When 2H-WSe$_{2}$ (P63/mmc) with a substitutional Ta_W density of 3.2×10²⁰ cm⁻³ (2% of the W sublattice) (bulk layered crystal, periodic array of neutral dopants, at the undoped r2SCAN+rVV10 lattice, no spin-orbit coupling) is calculated with r2SCAN on r2SCAN+rVV10 geometries (remark: the same calculation in HSE06 missed its lab check; the sampled k-points may miss some valleys), the optical effective mass of the holes is 0.890 m_e and the unscreened plasma energy is 0.707 eV.